{"compound": "ZrRuIrRh", "space_group": "Pmmm", "method": "MACE-MPA-0 (machine-learned potential)", "volume [A^3/atom]": 15.7}
{"compound": "TiNbRh6In4", "space_group": "I4/mmm", "method": "DFT (r2SCAN)", "volume [A^3/atom]": 16.3}